When the (110) surface of Ni4CuAl5 (P4/mmm) (8.2 Å film) is calculated with DFT-PBEsol (remark: doubtful), the mean density of states in a window of roughly ±0.2 eV centred on EF is 0.448 states/eV per atom. We ran hybrid DFT (HSE06) on a tantalum-for-titanium substitution (site 2 of 3) in MgTi5Ni6 (C2/m) (1 out of 10) and found that its mean density of states in a window of roughly ±0.4 eV centred on EF is 0.575 states/eV per atom. When the (0001) facet of Mg6Rh2Pd (P-3m1) (16.9 Å slab) is calculated with r²SCAN+rVV10, the mean density of states in a window of roughly ±0.2 eV centred on EF is 0.300 states/eV per atom. We ran PET-OMat-S (machine-learned potential) on Ba2Cu2CoO2S2 (I4/mmm) (remark: doubtful: it relaxed to a cell whose proportions differ from the given one's by over 8%) and found that its average volume per atom is 17.7 Å³ per atom. When an isolated sheet of HfZrNbS6 is calculated with DFT (r2SCAN), the unit-cell edge length a is 6.185 Å and the distance between the outermost atomic planes is 2.942 Å. We ran DFT-PBEsol on InAlBP3 (Pmn21) and found that its formation enthalpy is -0.20 eV/atom. We ran DFT-PBEsol on CaZn3Ga (I4mm) and found that its bulk modulus B is 65 GPa. When the (010) facet of silicon disulfide (SiS2) (Pna21) (11.6 Å slab) is calculated with GW (G₀W₀@r²SCAN), the computed band gap is 4.98 eV. We ran hybrid DFT (HSE06) on Rb3RhCl2F4 (C2/m) and found that its formation enthalpy is -2.21 eV/atom. When the (110) facet of HfZrRuRh (F-43m) (9.1 Å slab) is calculated with optB88-vdW, the mean density of states in a window of roughly ±0.2 eV centred on EF is 0.580 states/eV per atom. We ran DFT (r2SCAN) on a neutral Au vacancy in La2Rh2Au (P4/mbm) (30-atom cell) and found that its mean density of states in a window of roughly ±0.4 eV centred on EF is 0.560 states/eV per atom. We ran DFT (r2SCAN) on Pb substituting for Ta (site 1 of 2) in HfTa2MoC3 (R3m) (1 in 8) and found that its unit-cell edge length a is 3.120 Å, its c lattice constant is 31.30 Å, its avg. dopant–NN distance (3 neighbors) is 2.547 Å and its change in cell volume per atom is 1.704 %. We ran DFT-PBEsol on the (11-20) surface of HfZrPd4In2 (P-6m2) (4.5 Å film) and found that its mean density of states in a window of roughly ±0.2 eV centred on EF is 0.744 states/eV per atom. When a neutral missing phosphorus atom (site 6 of 8) in InGa2Al5P8 (Pm) (supercell size: 32 atoms) is calculated with DFT (r2SCAN), the average outward breathing displacement of the defect's nearest neighbours is -0.137 Å and the maximum host-atom displacement Δr_max is 0.309 Å. When the (100) facet of V7Cr (I4/mmm) (10.4 Å slab) is calculated with OFR2 (remark: doubtful: it includes the strain energy of another functional's geometry), the surface energy σ is 2.69 J/m^2. We ran r²SCAN+D3(BJ) on a sheet of GeAsSe (C2/m) (3 layers) and found that its ionisation energy is 4.95 eV.